Simulation summary

crystal & symmetry & system & functional & remark & result & expt. \\
\hline
MgCo$_3$O$_6$ & C2/m, monoclinic & Co-site Rh (site 1 of 2), 1/9 substitution & r²SCAN & - & near-Fermi-level density of states (DOS, window half-width ≈ 0.4 eV) 0.492 states/eV per atom; spin polarisation near the Fermi level -55.87 %; M$_{tot}$ per cell 3 μ_B; maximum atom-resolved spin moment 0.430 μ_B & - \\
SrPd$_2$SnAs & Fmm2, orthorhombic & - & r²SCAN & - & unit cell dimension a 6.411 Å; cell length b 6.442 Å; unit cell dimension c 10.56 Å; ρ 7.524 g/cc; ⟨d$_{NN}$⟩ 2.740 Å; average distance between As and its 5 nearest neighbours 2.589 Å & - \\
Tl3AsSe3 & R3m & (11-20) surface, 9.8 Å film & GGA-PBEsol & - & ionization potential (IP) 4.63 eV & - \\
PbSn$_3$Te$_4$ & Cmmm, orthorhombic & Sn-site In (site 1 of 2), 1/12 substitution & mBEEF & doubtful: it includes the strain energy of another functional's geometry & ΔE$_{sub}$ 0.01 eV & - \\
ScPd2Cu & I4/mmm & (100) surface, 6.0 Å film & r²SCAN+SOC & - & E$_{vac}$ − E$_F$ 4.03 eV & - \\
ScCuSSe & C2/m, monoclinic & - & vdW-DF3-opt1 & doubtful: it includes the strain energy of another functional's geometry & E$_f$ -1.29 eV per atom & - \\
WGeAs & C2/m & (100) surface, 12.0 Å film & r²SCAN & - & ⟨d$_{NN}$⟩ 2.566 Å; height difference between the highest and lowest nuclei in the film 10.10 Å; minimum distance between any two atoms 2.496 Å & - \\
Cd$_4$HgSeTe$_4$ & Cm, monoclinic & - & HLE16 & - & directionally averaged hole effective mass (harmonic mean) 0.301 m_e & - \\
Heusler MnCo2Si & Fm-3m & - & MS-B86bl & - & near-Fermi-level density of states (DOS, window half-width ≈ 0.4 eV) 0.308 states/eV per atom; spin polarisation near the Fermi level 97.84 %; maximum atom-resolved spin moment 3.052 μ_B & ordered moment 3.57 μB (Heusler, for Mn) \\
Cs$_2$NaTiBr$_6$ & - & film, in (110) orientation,, thickness ≈ 8 Å, I substituted for the outermost Br & HSE & - & total magnetic moment per atom 0.10 μB/atom & - \\
MgScTiS$_4$ & Imma, orthorhombic & neutral vacant Mg site, 28-site supercell, all Δμ = 0 relative to the elemental phases & MACE-MPA-0 (machine-learned potential) & - & defect formation energy 1.68 eV & - \\
MgZrRhAl & F-43m, cubic & neutral antisite Rh on the Mg sublattice, 32-atom host supercell & GGA-PBEsol & doubtful & M$_{tot}$ per cell 0.331 μ_B; maximum atom-resolved spin moment 0.115 μ_B & - \\
SrIn2N2 & P63/mmc & - & r²SCAN+D3(BJ) & - & calculated largest eigenvalue gap in the neighborhood of the Fermi level 0.698 eV; calculated energy gap between occupied and unoccupied states 0.698 eV & - \\
CrIr & Cmmm, orthorhombic & - & GGA-PBEsol & - & near-Fermi-level density of states (DOS, window half-width ≈ 0.2 eV) 0.997 states/eV per atom; mean Fermi speed 2.845 10⁵ m/s & - \\
Th3P4-type U$_3$Sb$_4$ & - & U-site Zr, 1/12 substitution & DFT-LDA & - & ΔE$_{sub}$ -1.15 eV & - \\
Hg$_2$SrZnO$_4$ & P2/m, monoclinic & - & GGA-PBEsol & doubtful & directionally averaged hole effective mass (harmonic mean) 1.159 m_e & - \\
FeNi5As & P4/mmm & - & mBEEF & - & calculated band gap E$_g$ 0.00 eV & - \\
Nb2ReWSe8 & Cm & - & r²SCAN+rVV10 & doubtful: it includes the strain energy of another functional's geometry & E$_f$ -0.77 eV per atom & - \\
(110)-oriented Ca$_2$LaY surface & P4mm, tetragonal & 10.5 Å thin film & HSE & - & E$_{vac}$ − E$_F$ 2.74 eV & - \\
CuB2C8N8 & C2/m & sheet, 2 layers & rVV10 & - & electron affinity 8.10 eV & - \\
LaRh$_2$P$_2$ & Cmme, orthorhombic & La-site Hf, 1/6 substitution & SOGGA11 & - & near-Fermi-level density of states (DOS, window half-width ≈ 0.4 eV) 0.509 states/eV per atom & - \\
(010)-oriented monocalcium aluminate surface & P2$_1$/m, monoclinic & 5.7 Å thin film & rigid-ion Morse (force field) & - & specific surface energy 1.62 J/m2 & - \\
CoNi$_5$Cu$_4$ & P4/mmm, tetragonal & - & GGA-PBEsol & - & volume per atom 10.7 Å³/atom & - \\
Pd2Ni2Zn3 & R-3m & (100) surface, 10.0 Å film & GGA-PBEsol & - & ⟨d$_{NN}$⟩ 2.458 Å; height difference between the highest and lowest nuclei in the film 9.296 Å; minimum distance between any two atoms 2.399 Å & - \\
NiCO$_5$ & P1, triclinic & ultrathin sheet, 1 monolayer & r²SCAN+rVV10 & doubtful: the run may have ended in a false, metastable or unconverged electronic or spin state & electron effective mass 2.44 m_e & - \\
Ba$_3$OS$_2$ & P-3m1, trigonal & neutral vacant Ba site (next to 3 O and 3 S), 24-atom host supercell & DD-r²SCANH & - & calculated energy gap between occupied and unoccupied states 0.000 eV; M$_{tot}$ per cell 2 μ_B; maximum atom-resolved spin moment 0.221 μ_B & - \\
(100)-oriented chromium diphosphide surface & C2/m, monoclinic & 17.6 Å thin film & DFT-LDA & doubtful: it includes the strain energy of another functional's geometry & specific surface energy 1.81 J/m2 & - \\
(10-10)-oriented TaW$_6$ surface & R-3, rhombohedral & 10.3 Å thin film & EAM (force field) & - & specific surface energy 2.69 J/m2 & - \\
antiperovskite Co$_3$PdN & - & Pd-site In, 1/8 substitution & AM05 & doubtful: it includes the strain energy of another functional's geometry & ΔE$_{sub}$ -0.38 eV & - \\
tungsten digermanide & I4/mmm, tetragonal & Ge-site Ni, 10% Ni doping & optB86b-vdW & - & near-Fermi-level density of states (DOS, window half-width ≈ 0.4 eV) 0.425 states/eV per atom & - \\
SrAg2GaGe & I4mm & Zn substituting for Ag, 1 in 10 & r²SCAN & - & ΔE$_{sub}$ -0.25 eV & - \\
(110)-oriented WPt$_2$Ge$_3$ surface & Pmc2$_1$, orthorhombic & 10.1 Å thin film & HSE & - & calculated band gap E$_g$ 0.00 eV & - \\